{"compound": "LuScS2O6ClF", "space_group": "Pm", "method": "SevenNet-0 (machine-learned potential)", "remark": "doubtful: the cell and its end members may not have kept one structure", "E_mix (ref. Sc2S2O6ClF and Lu2S2O6ClF, both Pm) [meV per atom]": -9.565}